First-principles data

Calculations on CsSmSe4 (space group P4/nbm, No. 125) with r2SCAN+rVV10 yield a hole mass (in the ab plane) of 0.31 m_e.
Calculations on WMo5Rh6 (space group Cmmm, No. 65) with r2SCAN meta-GGA yield a field gradient Vzz (W) of 3.66 ×10²¹ V/m² and a field gradient's asymmetry (W) of 0.22.